First-principles data

At the r2SCAN+rVV10 level, CsNaTlSb [No. 160] shows a calculated min. direct gap (incl. SOC) of 0.80 eV.
According to r2SCAN+rVV10, NaTlAg2Cl6 [No. 146] has a calculated min. direct gap (incl. SOC) of 1.06 eV.
At the r2SCAN+rVV10 level, RbTl2CdCl5 [No. 71] shows a calculated min. direct gap (incl. SOC) of 3.47 eV.
According to r2SCAN+rVV10, NaSn2IBr4 [No. 12] has a calculated min. direct gap (incl. SOC) of 2.33 eV.
According to r2SCAN, Cs3KZn2Sn2 [Pm] has a calculated min. direct gap (incl. SOC) of 0.71 eV.
At the r2SCAN+rVV10 level, Sr4PbCl10 [No. 87] shows a calculated min. direct gap (incl. SOC) of 4.22 eV.
At the r2SCAN level, HfTiON2 [No. 107] shows a calculated min. direct gap (incl. SOC) of 1.71 eV.
According to r2SCAN, CsTl2In3F12 [No. 166] has a calculated min. direct gap (incl. SOC) of 4.58 eV.
At the r2SCAN level, K2Sn2Ge2O7 [No. 164] shows a calculated min. direct gap (incl. SOC) of 3.47 eV.
According to r2SCAN, Yb(BH4)2 [No. 84] has a calculated min. direct gap (incl. SOC) of 0.61 eV.
According to r2SCAN, Ca4Al6WO16 [No. 82] has a calculated min. direct gap (incl. SOC) of 4.62 eV.
At the r2SCAN+rVV10 level, RbHgIF2 [No. 11] shows a calculated min. direct gap (incl. SOC) of 2.27 eV.